Formula	Symmetry	Functional	Result
NaCu<sub>4</sub>As<sub>2</sub>	R-3m	r2SCAN meta-GGA	square root of the Fermi-surface average of v_F² 6.26 10⁵ m/s; plasma frequency anisotropy ω<sub>p</sub>,mid/ω<sub>p</sub>,min 7.4
Nb6Cu4Ga3	C2/m	r2SCAN meta-GGA	square root of the Fermi-surface average of v_F² 2.76 10⁵ m/s
Fe2IrZn	P4/mmm	r2SCAN meta-GGA	square root of the Fermi-surface average of v_F² 2.22 10⁵ m/s
YOsB2	Pnma	r2SCAN meta-GGA	square root of the Fermi-surface average of v_F² 2.12 10⁵ m/s
CsRhCd<sub>4</sub>As<sub>2</sub>	P4/mmm	r2SCAN meta-GGA	square root of the Fermi-surface average of v_F² 4.90 10⁵ m/s; plasma frequency anisotropy ω<sub>p</sub>,mid/ω<sub>p</sub>,min 1.1
Ta<sub>2</sub>RePd<sub>2</sub>	I4/mmm	r2SCAN meta-GGA	square root of the Fermi-surface average of v_F² 4.35 10⁵ m/s
Ba6AuInN2	#187	r2SCAN meta-GGA	square root of the Fermi-surface average of v_F² 3.00 10⁵ m/s
Mn<sub>2</sub>Fe<sub>2</sub>N	P4/mmm	r2SCAN meta-GGA	square root of the Fermi-surface average of v_F² 2.93 10⁵ m/s; difference in squared plasma frequency (majority spin minus minority spin) -2.7 eV²
LiCu<sub>2</sub>Si	Fm-3m	r2SCAN meta-GGA	square root of the Fermi-surface average of v_F² 11.10 10⁵ m/s
NiAs-type RhBi	-	r2SCAN meta-GGA	square root of the Fermi-surface average of v_F² 7.40 10⁵ m/s; plasma frequency anisotropy ω<sub>p</sub>,mid/ω<sub>p</sub>,min 1.2
Ba<sub>5</sub>Ge<sub>3</sub>	I4/mcm	r2SCAN meta-GGA	square root of the Fermi-surface average of v_F² 2.86 10⁵ m/s; plasma frequency anisotropy ω<sub>p</sub>,mid/ω<sub>p</sub>,min 1.8